Relaxed structures from a DFT study of interstitial H in amorphous In-Ga-Mg oxide (In:Ga:Mg = 1:1:1)

They can include metastable forms and reference structures, such as a clean host or a free molecule. Learned potentials proposed many of the starting structures, and made any amorphous part.

A periodic cell (Ga22HIn22Mg22O88, charge -1), relaxed in r2SCAN:
155
Lattice="12.3275 0 0 0 12.3275 0 0 0 12.3275" pbc="T T T"
Mg 0.757 9.916 0.117
O 2.613 10.813 0.058
O 11.174 3.521 0.237
In 1.032 3.414 0.313
Mg 7.721 1.674 0.369
O 6.111 3.216 0.415
In 4.152 4.247 0.755
In 11.101 5.604 0.894
O 6.655 9.995 0.916
Mg 2.403 0.23 0.977
In 6.75 7.785 1.023
Mg 2.056 6.927 1.126
O 4.14 1.058 1.164
O 4.641 7.922 1.205
O 11.195 0.861 1.276
O 0.797 5.314 1.26
Ga 10.348 8.65 1.252
Mg 3.625 9.613 1.351
O 7.344 5.486 1.508
O 8.775 7.822 1.504
O 11.53 10.103 1.557
O 2.542 3.306 1.766
In 9.992 11.627 1.848
O 8.51 2.39 1.996
O 11.517 7.385 1.962
Mg 10.388 3.021 2.133
O 2.027 8.926 2.234
Mg 5.208 0.121 2.409
O 7.208 0.022 2.456
In 6.874 3.764 2.48
O 9.986 4.988 2.63
O 12.309 2.991 2.708
Ga 7.141 10.465 2.696
O 1.425 12.051 2.748
O 4.865 4.379 2.757
Mg 8.508 6.413 2.862
O 8.982 10.118 2.881
O 4.126 10.823 2.874
Mg 0.636 10.105 3.015
O 2.67 6.316 3.13
Mg 3.733 2.712 3.219
In 1.364 4.539 3.246
O 6.623 7.22 3.218
In 12.25 1.062 3.306
Mg 4.772 6.333 3.472
O 10.206 0.251 3.802
Ga 11.616 7.098 3.779
Ga 2.442 8.054 3.816
O 4.341 1.017 3.914
In 8.29 1.327 3.919
H 6.725 7.861 3.953
Ga 5.199 9.795 4.038
Mg 2.867 11.845 4.165
O 9.916 7.752 4.298
O 9.964 2.817 4.439
O 6.943 2.946 4.38
O 0.632 8.184 4.351
O 4.218 8.227 4.427
Ga 9.869 9.595 4.41
O 11.567 10.369 4.445
Ga 10.048 4.677 4.533
O 11.965 5.425 4.478
O 2.537 3.414 4.613
O 8.376 5.543 4.747
O 2.057 10.171 5.116
O 12.295 0.87 5.424
O 7.264 0.314 5.51
O 5.186 5.751 5.473
O 6.919 8.602 5.577
In 5.162 0.738 5.748
O 5.068 10.718 5.742
Ga 10.881 11.921 5.658
Ga 0.4 9.562 5.784
O 9.268 10.729 5.751
In 6.862 4.362 5.977
In 3.6 4.469 6.021
In 8.451 7.3 6.03
Mg 7.14 10.601 5.993
O 3.018 0.186 6.183
Mg 5.241 7.654 6.225
In 10.886 2.513 6.309
Mg 0.18 5 6.439
O 2.058 5.71 6.397
O 10.403 4.644 6.468
O 5.104 3.151 6.642
In 3.258 10.395 6.859
O 9.962 0.784 6.996
In 1.532 1.417 6.959
O 0.38 3.133 6.982
O 0.585 8.281 7.039
O 9.928 8.462 6.963
O 11.814 10.79 6.966
Mg 7.895 1.147 7.194
O 7.485 5.969 7.334
O 3.541 8.146 7.307
O 7.999 3.162 7.512
Ga 1.835 7.087 7.553
Ga 9.539 10.138 7.581
O 5.701 0.725 7.747
O 7.723 10.5 7.87
O 12.308 5.962 8.123
Mg 11.32 7.698 8.11
In 9.194 4.995 8.219
Ga 4.757 2.262 8.264
O 2.961 2.563 8.259
O 6.008 8.111 8.522
O 2.43 10.501 8.745
O 0.763 0.622 8.807
Mg 10.058 0.581 9.028
Ga 4.128 7.688 9.046
In 0.311 10.84 8.986
O 9.69 6.897 9.071
O 10.273 10.933 9.139
O 8.17 1.06 9.16
Mg 6.523 6.291 9.235
Ga 6.864 9.564 9.218
O 4.592 5.907 9.374
O 2.177 6.844 9.386
Ga 7.601 2.846 9.483
O 10.594 3.936 9.465
O 12.161 8.839 9.543
Mg 6.373 0.281 9.582
Ga 12.188 4.897 9.586
O 7.598 4.717 9.73
O 5.81 2.398 9.78
In 2.063 1.82 10.06
O 5.804 10.797 10.116
O 3.746 0.497 10.317
Mg 3.035 5.001 10.296
O 1.156 3.895 10.422
Ga 0.886 7.651 10.473
In 3.645 10.729 10.489
O 10.822 1.361 10.628
O 4.008 8.679 10.566
O 8.134 9.697 10.591
Ga 10.165 7.035 10.783
O 11.937 6.272 10.892
Ga 10.015 10.29 10.912
Ga 10.256 3.052 11.053
O 11.963 11.112 11.234
O 8.45 2.897 11.321
O 3.453 3.208 11.289
O 6.475 6.759 11.441
O 6.685 0.387 11.676
In 4.882 1.673 11.67
Mg 4.545 7.215 11.708
O 10.457 8.641 11.693
In 7.555 4.935 11.849
Ga 7.286 10.933 11.784
Ga 11.828 0.523 11.882
O 9.515 5.746 11.887
O 1.195 1.321 12.036
O 3.262 5.836 12.139
O 1.394 8.163 12.085
O 9.164 11.374 12.246

A periodic cell (Ga22HIn22Mg22O88, charge -1), relaxed in HSE06:
155
Lattice="12.3275 0 0 0 12.3275 0 0 0 12.3275" pbc="T T T"
Mg 0.778 9.916 0.123
O 2.616 10.799 0.061
O 11.171 3.49 0.246
In 1.031 3.405 0.29
Mg 7.66 1.709 0.366
O 6.098 3.182 0.428
In 4.136 4.227 0.761
In 11.09 5.558 0.92
Mg 2.406 0.223 0.95
In 6.772 7.811 1.032
O 6.684 10.01 0.954
Mg 2.031 6.91 1.111
O 4.13 1.068 1.178
O 0.786 5.285 1.249
O 4.672 7.926 1.214
Ga 10.368 8.609 1.223
O 11.231 0.832 1.288
Mg 3.624 9.6 1.348
O 7.364 5.448 1.523
O 8.786 7.829 1.53
O 11.54 10.057 1.558
O 2.519 3.288 1.757
In 10.065 11.599 1.885
O 8.493 2.376 2
O 11.52 7.347 1.951
Mg 10.375 3 2.164
O 2.028 8.917 2.231
Mg 5.172 0.123 2.428
O 7.157 0.041 2.47
In 6.859 3.749 2.49
O 9.986 4.969 2.646
O 4.858 4.37 2.738
Ga 7.142 10.497 2.733
O 1.422 12.043 2.745
O 12.288 2.982 2.753
Mg 8.512 6.4 2.867
O 8.976 10.152 2.892
O 4.112 10.819 2.887
Mg 0.647 10.09 3.016
O 2.662 6.305 3.112
Mg 3.724 2.696 3.206
In 1.355 4.523 3.228
O 6.639 7.233 3.199
In 12.269 1.056 3.314
Mg 4.789 6.365 3.407
O 10.211 0.266 3.802
Ga 11.619 7.089 3.774
Ga 2.434 8.03 3.8
O 4.323 1.011 3.947
In 8.273 1.329 3.914
H 6.745 7.854 3.946
Ga 5.186 9.794 4.041
Mg 2.836 11.828 4.174
O 9.935 7.755 4.294
O 0.634 8.178 4.346
O 6.946 2.967 4.401
O 4.199 8.238 4.414
Ga 9.88 9.585 4.387
O 11.575 10.365 4.432
O 9.943 2.813 4.453
O 11.967 5.421 4.476
O 2.56 3.453 4.586
Ga 10.054 4.671 4.552
O 8.402 5.562 4.768
O 2.036 10.174 5.147
O 12.306 0.832 5.424
O 5.217 5.815 5.389
O 7.275 0.284 5.492
O 6.932 8.585 5.556
Ga 10.865 11.92 5.641
In 5.158 0.589 5.739
O 9.285 10.708 5.725
Ga 0.382 9.549 5.784
O 5.071 10.677 5.776
In 3.622 4.576 5.915
In 6.866 4.404 5.983
In 8.458 7.307 6.048
Mg 7.188 10.569 5.982
O 3.016 0.147 6.198
Mg 5.241 7.673 6.189
In 10.909 2.497 6.288
Mg 0.203 4.983 6.437
O 2.062 5.736 6.392
O 10.422 4.614 6.479
O 5.1 3.444 6.785
O 0.404 3.105 6.933
In 3.239 10.365 6.881
O 9.959 0.795 6.981
In 1.543 1.391 6.977
O 0.6 8.283 7.047
O 9.948 8.433 6.963
O 11.739 10.752 6.972
Mg 7.879 1.19 7.167
O 7.506 5.974 7.343
O 3.566 8.145 7.328
O 8.002 3.188 7.531
Ga 1.849 7.091 7.567
Ga 9.607 10.129 7.554
O 5.744 0.885 7.666
O 7.789 10.458 7.836
O 0.005 5.941 8.121
Mg 11.335 7.669 8.105
Ga 4.768 2.371 8.239
In 9.197 4.971 8.217
O 2.957 2.488 8.272
O 6.036 8.107 8.548
O 2.378 10.485 8.742
O 0.749 0.605 8.803
Mg 10.027 0.576 9.016
In 0.284 10.832 8.985
O 8.153 1.072 9.139
O 9.714 6.856 9.065
Ga 4.172 7.719 9.071
Mg 6.541 6.3 9.248
Ga 6.817 9.64 9.174
O 10.274 10.933 9.152
O 2.184 6.853 9.394
Mg 6.35 0.303 9.527
Ga 7.582 2.853 9.487
O 10.598 3.934 9.489
O 4.613 5.958 9.492
O 12.145 8.829 9.542
Ga 12.192 4.891 9.59
O 5.587 10.874 9.703
O 5.794 2.377 9.791
O 7.596 4.72 9.752
In 2.05 1.811 10.058
Mg 3.04 5.029 10.334
O 3.664 0.492 10.418
O 1.16 3.889 10.425
Ga 0.885 7.653 10.465
In 3.614 10.726 10.459
O 10.795 1.335 10.63
O 4.024 8.69 10.602
O 8.037 9.851 10.593
Ga 10.186 7.006 10.772
O 11.95 6.268 10.883
Ga 10.02 10.301 10.907
Ga 10.249 3.03 11.06
O 11.964 11.099 11.245
O 8.441 2.898 11.324
O 3.457 3.225 11.3
O 6.519 6.774 11.489
O 6.675 0.345 11.649
In 4.856 1.667 11.671
Mg 4.573 7.196 11.708
O 10.379 8.634 11.664
Ga 11.82 0.513 11.878
In 7.577 4.949 11.862
O 9.535 5.748 11.904
Ga 7.405 10.993 11.919
O 1.177 1.325 12.026
O 1.366 8.156 12.085
O 3.272 5.84 12.177
O 9.237 11.371 12.293

A periodic cell (Ga22In22Mg22O88), relaxed in r2SCAN:
154
Lattice="12.3275 0 0 0 12.3275 0 0 0 12.3275" pbc="T T T"
Mg 0.79 9.916 0.062
O 2.654 10.799 0.058
O 11.154 3.5 0.215
Mg 7.698 1.722 0.322
In 1.015 3.391 0.27
O 6.123 3.305 0.41
O 6.598 10.027 0.683
In 4.1 4.199 0.771
In 11.094 5.582 0.846
Mg 2.433 0.238 0.939
In 6.685 7.83 0.988
O 4.215 0.984 1.118
Mg 2.011 6.892 1.131
O 11.326 0.887 1.2
O 4.622 7.852 1.217
Ga 10.306 8.697 1.249
O 0.767 5.263 1.254
O 8.699 7.845 1.441
Mg 3.657 9.565 1.357
O 11.631 10.091 1.477
O 7.164 5.666 1.692
In 10.156 11.66 1.737
O 2.493 3.199 1.761
O 11.421 7.365 1.945
O 8.453 2.355 1.989
Mg 10.356 2.988 2.139
O 2.06 8.872 2.256
Ga 7.395 10.378 2.316
Mg 5.231 12.325 2.399
In 6.859 3.807 2.519
O 7.201 12.187 2.544
O 9.94 4.95 2.591
O 9.213 10.07 2.66
O 1.511 12.005 2.735
O 12.245 2.959 2.754
O 4.797 4.284 2.779
Mg 8.632 6.455 2.799
O 4.312 10.636 2.923
Mg 0.661 10.077 2.967
O 2.518 6.233 3.139
Mg 3.688 2.627 3.238
O 6.667 8.966 3.178
In 0.012 1.024 3.279
In 1.293 4.458 3.264
O 10.231 0.258 3.718
Mg 4.428 6.029 3.685
Ga 11.568 7.054 3.753
Ga 2.371 7.989 3.845
O 4.329 0.923 3.865
In 8.274 1.276 3.903
Ga 5.173 9.452 4.125
Mg 2.969 11.702 4.15
O 9.852 7.732 4.232
O 0.565 8.141 4.342
Ga 9.887 9.574 4.321
O 9.874 2.812 4.429
O 6.922 2.91 4.37
O 11.583 10.359 4.392
Ga 9.944 4.672 4.52
O 11.889 5.391 4.465
O 4.139 7.952 4.483
O 2.501 3.341 4.634
O 8.258 5.593 4.65
O 2.074 10.066 5.1
O 12.281 0.834 5.388
O 7.246 0.29 5.5
O 5.069 5.574 5.554
O 5.044 10.655 5.64
O 9.228 10.69 5.632
Ga 10.853 11.903 5.575
In 5.155 0.728 5.71
O 6.734 8.586 5.767
Ga 0.377 9.523 5.757
In 6.799 4.297 5.987
In 8.337 7.334 5.982
Mg 7.096 10.577 6.012
O 3.011 0.126 6.164
In 3.465 4.249 6.227
In 10.85 2.504 6.261
O 10.32 4.641 6.439
Mg 0.113 4.996 6.424
O 2.026 5.66 6.416
Mg 5.197 7.47 6.352
O 5.088 2.966 6.593
O 9.941 0.755 6.932
In 1.493 1.369 6.883
O 0.35 3.111 6.925
O 9.883 8.428 6.911
In 3.272 10.345 6.853
O 11.735 10.743 6.919
O 0.56 8.264 7.037
Mg 7.892 1.128 7.169
O 7.414 5.953 7.293
O 3.505 8.106 7.338
O 7.955 3.152 7.495
Ga 9.586 10.139 7.504
Ga 1.792 7.05 7.568
O 5.665 0.598 7.732
O 7.77 10.522 7.839
O 12.256 5.951 8.113
Mg 11.265 7.683 8.093
O 2.951 2.606 8.16
In 9.135 5.013 8.203
Ga 4.726 2.125 8.252
O 5.97 8.089 8.567
O 0.769 0.604 8.747
O 2.431 10.475 8.737
In 0.306 10.81 8.944
Mg 10.057 0.571 8.981
O 8.178 1.076 9.132
O 9.634 6.901 9.074
Ga 4.079 7.696 9.085
Ga 6.896 9.542 9.145
O 10.296 10.933 9.095
Mg 6.48 6.28 9.27
O 10.549 3.938 9.442
O 4.543 5.909 9.394
O 2.12 6.823 9.409
Mg 6.398 0.276 9.537
Ga 7.584 2.859 9.468
O 12.112 8.82 9.531
Ga 12.141 4.891 9.578
O 5.796 2.372 9.738
O 7.566 4.721 9.74
In 2.05 1.831 9.986
O 5.847 10.79 10.075
O 3.751 0.512 10.222
Mg 2.994 4.998 10.302
O 1.134 3.887 10.386
Ga 0.816 7.629 10.483
O 8.179 9.68 10.501
In 3.666 10.734 10.474
O 10.832 1.362 10.573
O 3.984 8.68 10.607
Ga 10.078 7.028 10.796
O 11.861 6.245 10.905
Ga 10.039 10.263 10.853
Ga 10.237 3.037 11.025
O 12.006 11.103 11.167
O 8.436 2.919 11.308
O 3.442 3.189 11.27
O 6.432 6.736 11.438
O 6.704 0.424 11.621
In 4.88 1.663 11.621
Ga 7.297 10.957 11.611
Mg 4.496 7.168 11.712
O 10.432 8.63 11.692
Ga 11.884 0.52 11.78
In 7.484 4.956 11.905
O 9.432 5.748 11.928
O 1.243 1.314 11.959
O 1.36 8.13 12.088
O 3.214 5.792 12.16
O 9.185 11.353 12.196
